Calculated properties

Task: estimate the DFT (r2SCAN) result for Gd$_{2}$HfN$_{3}$ (P$\bar{3}$m1).
Answer: CIELAB lightness L* 39, colour parameter a* 3, CIELAB yellow-blue coordinate b* -24 and metric chroma C*$_{ab}$ 24

Q: What does DFT (r2SCAN) give for orthorhombic HoPdAl?
A: The R(450 nm) is 55 %, the R(550 nm) is 59 %, the R(633 nm) is 59 % and the R(650 nm) is 60 %.

Q: What does DFT (r2SCAN) give for MgAl (Pmma)?
A: The absorption cross section per unit volume of a small sphere in water from 400 to 700 nm is 4.5 μm²/μm³ and the absorption cross section per unit volume of a small sphere in water from 700 to 1350 nm is 1.7 μm²/μm³.

Task: estimate the DFT (r2SCAN) result for YScSe$_{3}$ (Cmcm).
Answer: hole eff. mass (c direction) 0.28 mₑ, hole eff. mass (b direction) 0.95 mₑ and m$_{h}$* along a 1.0 mₑ

Task: estimate the r²SCAN+U result for Mn$_{2}$SnO$_{4}$ (Pbam).
Answer: per-atom electron population of the occupied O(2p) states 5.2 and occupied O 2p band center relative to the valence band maximum -4.04 eV

Task: estimate the r²SCAN shifted to the HSE06 gap result for NaSn$_{4}$(PO$_{4}$)$_{3}$ (R3c).
Answer: refractive index n (λ → ∞) 1.83, clamped-ion dielectric permittivity ε(∞) 3.37, n(589 nm) 1.89, zero-frequency electronic birefringence Δn(0) 0.006, optical birefringence at 589 nm 0.005 and V-number 22

Task: estimate the DFT (r2SCAN) result for BaHgSn (P6$_{3}$/mmc).
Answer: ε″ (interband, 0.5 eV) 8.0, ε″ (interband, 0.75 eV) 14, ε″ (interband, 1 eV) 27, ε″ (interband, 1.25 eV) 31, ε″ (interband, 1.5 eV) 31 and ε″ (interband, 2 eV) 14

Task: estimate the DFT (r2SCAN) result for Ni$_{6}$In$_{2}$C (P4/mmm).
Answer: C magnetic moment 0.03 Bohr magnetons

Task: estimate the DFT (r2SCAN) result for NiIr$_{5}$ (Pmmn) (remark: metallic, and in good metals electrons carry most of the heat).
Answer: Pugh's ratio B/G 1.82, longitudinal speed of sound 5.38 km/s, transverse speed of sound 3.03 km/s, average speed of sound 3.37 km/s, Debye temperature θ$_{D}$ 419 K and minimum lattice thermal conductivity 1.1 W m-1 K-1

Task: estimate the DFT (r2SCAN) result for Pt$_{2}$AgAu (C2/m).
Answer: real relative permittivity (n² − k²) at 633 nm -11 and optical dielectric constant (imaginary part, 633 nm) 15

Task: estimate the r²SCAN+rVV10 result for C$_{2}$H$_{5}$LiS (P2$_{1}$/c).
Answer: modulus of rigidity (G) 5.2 GPa, elastic modulus 13.5 GPa, Poisson's ratio σ 0.30, mass density 1.18 g/cm^3, bulk modulus 10.2 GPa and A^U 1.5

Q: What does DFT (r2SCAN) give for ThRuH$_{6}$ (R$\bar{3}$m)?
A: The Pugh's ratio B/G is 1.74, the longitudinal speed of sound is 4.74 km/s, the transverse speed of sound is 2.70 km/s, the average speed of sound is 3.00 km/s, the Debye temperature θ$_{D}$ is 438 K and the minimum lattice thermal conductivity is 1.4 W m-1 K-1.